First-principles data

We ran r2SCAN+rVV10 on the hexagonal Zr (0001)/rhombohedral RbPrSe2 (0001) interface (remark: this method failed a lab check: work of separation) and found that its interface separation energy is 0.23 J m⁻².

We ran r2SCAN+rVV10 on the orthorhombic Sr3As4 (110)/cubic ZnTe (100) interface and found that its interface separation energy is 0.79 J m⁻², its shortest nearest-neighbour distance across the interface is 2.35 angstrom and its interface dipole is -1.51 eV.